DFT results

Compound & Theory & Remark & Result \\
\hline
sulfur atom replacing tellurium in a free-standing 2H-MoTe$_{2}$ monolayer & r2SCAN+rVV10 & not checked against measurements & formation energy when neutral (from α-S and solid Te) -0.94 eV \\
Sn-substituted h-BN monolayer with an adjacent V_N, Sn on the B sublattice, free-standing & HSE & depends on the cell's size; a lower bound, as the guest's own compounds aren't counted; not checked against measurements & formation enthalpy of the neutral defect, ΔH$_{f}$(q = 0), B-rich, Sn chemical potential set by α-Sn 6.08 eV; formation enthalpy of the neutral defect, ΔH$_{f}$(q = 0), N-rich, Sn chemical potential set by α-Sn 6.08 eV \\